InGaZnO4 (amorphous, low density, 5.24 g/cm³), Zn atom (bonded to 4 O; 4.00 Å from the defect) at an O vacancy (charge 0; the missing O was bonded to 1 In, 1 Ga and 1 Zn; nearest metals Zn at 1.6 Å, Ga at 1.8 Å, In at 2.5 Å, Zn at 2.6 Å and In at 3.1 Å) / LAK on r2SCAN geometries (remark: such values missed their lab check; a learned potential made the glass; the sign means little, as η is near 1) / nuclear quadrupole coupling constant C_Q of ⁶⁷Zn -23.2 MHz